Computed values

The band of the skeletal bend at N bonded to two C and two Ru (mixed with the skeletal bend at Ru bonded to N and 9 Ru; the 3rd highest in wavenumber of 3 such; one mode per cell) at the reacting site before the step NMe2* → MeN=CH2* + H* (earlier: NMe2 is adsorbed alone) on bare Ru(0001) surface (cell covering 1.0 square nanometres) was studied in r²SCAN+rVV10, where its share of the named motion in the band equals 43 %.